{"compound": "SnSiO4", "space_group": "I-4", "system": "+4.5% biaxial strain in the (001) plane", "method": "DD-r²SCANH", "calculated band gap [eV]": 7.84}
{"compound": "CuTi5", "space_group": "Cmmm", "system": "on the lattice of V5Cu", "method": "HSE06", "calculated band gap [eV]": 0.00}
{"compound": "In2GaScS6", "space_group": "Pm", "system": "on the lattice of ScGaBi2S6", "method": "HSE06", "calculated band gap [eV]": 2.53}
{"compound": "sodium triniobate (NaNb3O8)", "space_group": "C2/c", "method": "HISS", "calculated band gap [eV]": 5.25}
{"compound": "CaNaSeCl", "space_group": "R3m", "system": "on the lattice of NaSrSeCl", "method": "HSE06", "calculated band gap [eV]": 3.61}
{"compound": "Zn3HgSSeTe2", "space_group": "Cm", "method": "AM05", "calculated band gap [eV]": 0.43}
{"compound": "LiAlS2O8", "space_group": "C2/m", "method": "HSE06", "calculated band gap [eV]": 7.90}
{"compound": "HgCdSe2", "space_group": "I-42d", "method": "r²SCAN+rVV10", "remark": "doubtful: the gap is so narrow that the bands may be crossed or inverted", "calculated band gap [eV]": 0.12}
{"compound": "Sc2PdCu", "space_group": "P4/mmm", "method": "PBEsol+SOC", "calculated band gap [eV]": 0.00}
{"compound": "ScPtRhIn", "space_group": "F-43m", "method": "optB88-vdW", "calculated band gap [eV]": 0.00}
{"compound": "Ca5SrSe6", "space_group": "C2/m", "method": "optB88-vdW", "calculated band gap [eV]": 2.11}
{"compound": "Ga5As3Se3", "space_group": "Pmm2", "method": "HSE06", "calculated band gap [eV]": 1.45, "measured": "Ga2.5As1.5Se1.5 (alloy, sphalerite, F-43m): band gap 1.6 eV (conductivity and Hall vs temperature)"}
{"compound": "rhombohedral dibismuth tritelluride", "system": "at 3 GPa", "method": "M06-2X", "calculated band gap [eV]": 3.05, "measured": "Bi2Te3 (R-3m) at ambient pressure: band gap 0.15 eV (300 K)"}
{"compound": "chalcopyrite silver aluminum diselenide", "method": "B1WC", "calculated band gap [eV]": 2.22, "measured": "band gap 2.55 eV (chalcopyrite)"}
{"compound": "TiHf3S8", "space_group": "C2/m", "method": "GW (G0W0@r²SCAN)", "calculated band gap [eV]": 1.11}
{"compound": "WMo3Se8", "space_group": "P-6m2", "system": "+1.5% uniaxial strain along [11-20]", "method": "HSE06+D3(BJ)", "calculated band gap [eV]": 1.10}
{"compound": "PdAuSb", "space_group": "P2_13", "method": "r2SCAN", "calculated band gap [eV]": 0.00}
{"compound": "TiTaSi2", "space_group": "Pmn2_1", "method": "HISS", "calculated band gap [eV]": 0.00}
{"compound": "CuGeAsTe", "space_group": "R3m", "system": "on the lattice of CuSiAsTe", "method": "HSE12+SOC", "calculated band gap [eV]": 0.00}
{"compound": "NbTaAs4", "space_group": "Cm", "system": "+3% uniaxial strain along [001]", "method": "HISS+SOC", "remark": "doubtful: so small a gap may close between the k-points", "calculated band gap [eV]": 0.05}
{"compound": "MgIn2S4", "space_group": "I-42m", "system": "on the lattice of MgIn2Se4", "method": "r2SCAN", "calculated band gap [eV]": 1.84}
{"compound": "CaB2SnO6", "space_group": "R-3c", "method": "PBEsol", "calculated band gap [eV]": 3.92}
{"compound": "Ge5Si", "space_group": "I-4m2", "method": "HSE06", "calculated band gap [eV]": 1.05}
{"compound": "Rh4ZrHf", "space_group": "F-43m", "method": "WC", "calculated band gap [eV]": 0.00}